Computed values

tetragonal (P42/nmc) ZrO2 with Si on 12.5% of the cation sites, with the dopants filling adjacent cation planes in turn, normal to the polar phase's b axis, stress-free, Zr28Si4O64 cell / r2SCAN+rVV10 / calculated density 5.880 g/cm³ / effective frequency of the polar phonons 283 cm⁻¹
B-doped wurtzite GaN with B on 4.17% of cation sites, (0001) film, 0% biaxial strain, one Ga46B2N48 SQS / r2SCAN+rVV10 / calculated density 6.116 g/cm³ / effective polar phonon frequency perpendicular to the c axis 562 cm⁻¹ / effective polar phonon frequency parallel to c 541 cm⁻¹